At the HSE level, orthorhombic NiVGe (110) in Pnma, #62 (thickness t = 9.3 Å) shows a calculated electronic band gap of 0.00 eV.
According to r²SCAN, Ta on the W site in orthorhombic ReW2O9 in Cmmm, #65 (on 1 of 4 sublattice sites) has a DOS near E_F (about ±0.4 eV) of 0.078 states/eV per atom.
According to r²SCAN+D3(BJ), the (010) surface of Cs2K2OsO4 in C2/m (6.4 Å film) (remark: doubtful: it includes the strain energy of another functional's geometry) has an E_surf of 0.50 J m-2.
According to PET-OMat-S+D3(BJ) (machine-learned potential), a 2D slab of trigonal SnHf2S6 in P-31m, #162 (layer number N = 1) has a cleavage energy of 0.36 J m-2.